{"compound": "SrCr3Mn4O12", "space_group": "Im-3", "method": "DFT (r2SCAN)", "total magnetic moment per atom [μB per atom]": 1.20}
{"compound": "orthorhombic ordered Cs0.5K0.5Cl", "space_group": "Cmcm", "method": "SCAN", "effective mass of electrons [mₑ]": 0.46}
{"compound": "hexagonal BaVSe3", "space_group": "P63/mmc", "system": "+1% biaxial strain in the (0001) plane", "method": "DFT (PBE)", "N(E) within ~0.2 eV of EF [states/eV per atom]": 0.800, "spin polarisation in the vicinity of the Fermi level [%]": 73.64, "energy relative to the unstrained structure [meV per atom]": 1.205, "average of the two in-plane principal stresses (tension taken as positive) [GPa]": 0.772}
{"compound": "tetragonal Zn6S5Se", "space_group": "P-4m2", "system": "+4.5% uniaxial strain along [110]", "method": "DFT (PBE)", "remark": "doubtful: it includes the strain energy of another functional's geometry", "energy relative to the unstrained structure [meV per atom]": 1.526}
{"compound": "hexagonal ZrBeSi", "space_group": "P63/mmc", "system": "-0.75% biaxial strain in the (10-10) plane", "method": "DFT (PBEsol)", "calculated band gap [eV]": 0.00}
{"compound": "indium monotelluride (InTe)", "system": "ultrathin sheet, on the lattice of InSe", "method": "DFT (PBE)", "VBM depth below vacuum [eV]": 4.98}
{"compound": "rhombohedral AuSbTe2", "space_group": "R3m", "system": "-1% biaxial strain in the (0001) plane", "method": "DFT (PBE)", "N(E) within ~0.2 eV of EF [states/eV per atom]": 0.601, "mean carrier speed at the Fermi energy [10⁵ m/s]": 7.984, "average of the two in-plane principal stresses (tension taken as positive) [GPa]": -0.389}
{"compound": "orthorhombic MgZn2O3", "space_group": "Imm2", "system": "-0.8% biaxial strain in the (001) plane", "method": "DFT (PBEsol)", "volume per atom [Å3/atom]": 11.8}